{"compound": "BaPd(010)/Te(101̄0) junction", "method": "r2SCAN+rVV10", "minimum interfacial distance [Å]": 2.63, "interface dipole barrier [eV]": -2.47}